| compound | space group | functional | remark | magnetization M [μ_B/atom] |
|---|---|---|---|---|
| CsAuSb | Cmce, no. 64 | DFT (r2SCAN) | - | 0.00 |
| BiAu3I6 | R-3, no. 148 | r2SCAN+rVV10 | - | 0.00 |
| BaTaO2F3 | P21, no. 4 | r2SCAN+rVV10 | - | 0.00 |
| CsAg2FeF6 | F-43m | r2SCAN+U | - | 0.00 |
| TiTa2B4 | Immm, no. 71 | DFT (r2SCAN) | - | 0.00 |
| K3Mo2Br3Cl6 | P1, no. 1 | r2SCAN+U+rVV10 | - | 0.00 |
| GdYI6 | R-3, no. 148 | r2SCAN+rVV10 | - | 0.88 |
| TlBS3 | P21/c, no. 14 | DFT (r2SCAN) | - | 0.00 |
| AgSH | P41 | DFT (r2SCAN) | - | 0.00 |
| LiMn6Bi6 | P-62m, no. 189 | DFT (r2SCAN) | - | 1.85 |
| ordered Sn0.2Ge0.8Te | R3m, no. 160 | DFT-PBEsol | - | 0.00 |
| Li3U4O12 | P312, no. 149 | DFT (r2SCAN) | the magnetic order is undecided | 0.05 |